Mg$_4$SO$_3$ [Pm$\bar{3}$m, No. 221]; DFT (PBE) (remark: doubtful: the cell and its end members may not have kept one structure); MgO–MgS mixing energy (Fm$\bar{3}$m endmembers as reference) 318.7 meV atom⁻¹